First-principles data

DFT-PBEsol predicts that Ag$_{4}$Au$_{5}$Mn (P2/m) (remark: not the ground state) has a formation energy from the elements of -0.03 eV per atom.